Simulation summary

Within DD-r²SCANH with spin-orbit coupling, ordered Mg2Cd0.5Zn0.5N2 (P4/mmm) is found to have an excess of the least direct gap over the band gap by DD-r2SCANH of 0.00 eV.
Within DD-r²SCANH, ordered K0.5Na0.5C (P213) is found to have an excess of the least direct gap over the band gap by DD-r2SCANH of 0.00 eV.
Within DD-r²SCANH with spin-orbit coupling, NbSBr (Imm2) is found to have an excess of the least direct gap over the band gap by DD-r2SCANH of 0.00 eV.
Within DD-r²SCANH with spin-orbit coupling, SrIF (P4/nmm) is found to have an excess of the least direct gap over the band gap by DD-r2SCANH of 0.00 eV.
Within DD-r²SCANH with spin-orbit coupling, AgCsCl2 (I4/mcm) is found to have an excess of the least direct gap over the band gap by DD-r2SCANH of 0.25 eV.
Within DD-r²SCANH with spin-orbit coupling, HfOSe (P4/nmm) is found to have an excess of the least direct gap over the band gap by DD-r2SCANH of 0.00 eV.
Within DD-r²SCANH with spin-orbit coupling, TaKI3Cl3 (R3m) is found to have an excess of the least direct gap over the band gap by DD-r2SCANH of 0.00 eV.
LiSbO2 (C2/c) was studied in DD-r²SCANH with spin-orbit coupling, where its excess of the least direct gap over the band gap by DD-r2SCANH equals 0.31 eV.
Within DD-r²SCANH with spin-orbit coupling, Sr2Li11N5 (Cmmm) is found to have an excess of the least direct gap over the band gap by DD-r2SCANH of 0.25 eV.
Within DD-r²SCANH with spin-orbit coupling, RhOF (Pmn21) is found to have an excess of the least direct gap over the band gap by DD-r2SCANH of 0.09 eV.
rubidium germanium bromide (R3m) was studied in DD-r²SCANH with spin-orbit coupling, where its excess of the least direct gap over the band gap by DD-r2SCANH equals 0.00 eV.
indium(I) chloride (Fm-3m) was studied in DD-r²SCANH with spin-orbit coupling, where its excess of the least direct gap over the band gap by DD-r2SCANH equals 0.00 eV.
Within DD-r²SCANH with spin-orbit coupling, LaSiBO5 stillwellite (P3121) is found to have an excess of the least direct gap over the band gap by DD-r2SCANH of 0.00 eV.
Ta3O7F (Cmmm) was studied in DD-r²SCANH with spin-orbit coupling, where its excess of the least direct gap over the band gap by DD-r2SCANH equals 0.00 eV.
potassium triselenide (Pnma) was studied in DD-r²SCANH with spin-orbit coupling, where its excess of the least direct gap over the band gap by DD-r2SCANH equals 0.06 eV.
Within DD-r²SCANH with spin-orbit coupling, PtRb2S2 (Immm) is found to have an excess of the least direct gap over the band gap by DD-r2SCANH of 0.62 eV.
NiRb2H6 (Fm-3m) was studied in DD-r²SCANH with spin-orbit coupling, where its excess of the least direct gap over the band gap by DD-r2SCANH equals 0.00 eV.
Y(OH)F2·H2O (C2/m) was studied in DD-r²SCANH with spin-orbit coupling, where its excess of the least direct gap over the band gap by DD-r2SCANH equals 0.00 eV.
NaLaLu2O5 (Cm) was studied in DD-r²SCANH with spin-orbit coupling, where its excess of the least direct gap over the band gap by DD-r2SCANH equals 0.13 eV.
Within DD-r²SCANH with spin-orbit coupling, Sr2OTe (P4/nmm) is found to have an excess of the least direct gap over the band gap by DD-r2SCANH of 0.00 eV.
ZnTl2Br4 (P42/nnm) was studied in DD-r²SCANH with spin-orbit coupling, where its excess of the least direct gap over the band gap by DD-r2SCANH equals 0.11 eV.
Within DD-r²SCANH with spin-orbit coupling, In2GaF5 (P4/mmm) is found to have an excess of the least direct gap over the band gap by DD-r2SCANH of 0.35 eV.
Within DD-r²SCANH with spin-orbit coupling, petedunnite (ZnCaSi2O6) (C2/c) is found to have an excess of the least direct gap over the band gap by DD-r2SCANH of 0.20 eV.
Within DD-r²SCANH with spin-orbit coupling, SnTl6I10 (R3) is found to have an excess of the least direct gap over the band gap by DD-r2SCANH of 0.05 eV.
hexagonal lithium iodate was studied in DD-r²SCANH with spin-orbit coupling, where its excess of the least direct gap over the band gap by DD-r2SCANH equals 0.02 eV.
CuLa3SiS7 (P63) was studied in DD-r²SCANH with spin-orbit coupling, where its excess of the least direct gap over the band gap by DD-r2SCANH equals 0.14 eV.
Within DD-r²SCANH with spin-orbit coupling, Mg2BaBr6 (P-31m) is found to have an excess of the least direct gap over the band gap by DD-r2SCANH of 0.00 eV.
RbZnP3O9 (R3) was studied in DD-r²SCANH with spin-orbit coupling, where its excess of the least direct gap over the band gap by DD-r2SCANH equals 0.14 eV.
GaHfTaO6 (P312) was studied in DD-r²SCANH with spin-orbit coupling, where its excess of the least direct gap over the band gap by DD-r2SCANH equals 0.28 eV.
Within DD-r²SCANH with spin-orbit coupling, La2PoI4 (C2/m) is found to have an excess of the least direct gap over the band gap by DD-r2SCANH of 0.19 eV.
Within DD-r²SCANH with spin-orbit coupling, YIn3Cl6 (P21/c) is found to have an excess of the least direct gap over the band gap by DD-r2SCANH of 0.17 eV.
Within DD-r²SCANH with spin-orbit coupling, KCuMoS4 (I-4) is found to have an excess of the least direct gap over the band gap by DD-r2SCANH of 0.55 eV.